With rVV10, we obtain for Te5S (P1) a formation energy of 0.00 eV/atom. Calculations on Pd3Se2 (Cmcm, orthorhombic) with r2SCAN+SOC (remark: doubtful: it includes the strain energy of another functional's geometry) yield a formation energy of -0.25 eV/atom. With TM, we obtain for a sheet of Bi2Te3 (Pnma) (1 layer) (remark: doubtful: it includes the strain energy of another functional's geometry) a formation energy of -0.15 eV/atom. Calculations on Ti2Al3Pt3 (Pmmn, orthorhombic) with r2SCAN+D3(BJ) yield a formation energy of -0.80 eV/atom. Calculations on SrAgTeF (P4/nmm, tetragonal) with DFT-LDA (remark: doubtful: it includes the strain energy of another functional's geometry) yield a formation energy of -2.10 eV/atom. With PET-OMat-S (machine-learned potential), we obtain for Ni4Al (I4/m) a formation energy of -0.32 eV/atom. Calculations on YNbN2 (Pnma, orthorhombic) with DFT (PBEsol) yield a formation energy of -1.59 eV/atom. With MACE-MPA-0 (machine-learned potential), we obtain for LaPtNi3Pd (Imma, orthorhombic) a formation energy of -0.48 eV/atom.